Simulation summary

Calculations on Sc<sub>2</sub>Ge<sub>2</sub>Se<sub>5</sub> in P-3m1, trigonal with rev-vdW-DF2 yield a direction-averaged hole mass m<sub>h</sub> (harmonic mean) of 0.675 mₑ. Calculations on a two-dimensional (2D) nanosheet of In<sub>6</sub>Se<sub>5</sub>S with r2SCAN meta-GGA (remark: doubtful) yield a direction-averaged hole mass m<sub>h</sub> (harmonic mean) of 6.454 mₑ. With mBJ, we obtain for θ-Al2O3 in C2/m (+2% uniaxial strain along [001], other dimensions held) a direction-averaged hole mass m<sub>h</sub> (harmonic mean) of 4.211 mₑ. Calculations on Ga<sub>2</sub>Al<sub>3</sub>P<sub>4</sub>As in R3m, rhombohedral with revTPSS yield a direction-averaged hole mass m<sub>h</sub> (harmonic mean) of 0.325 mₑ.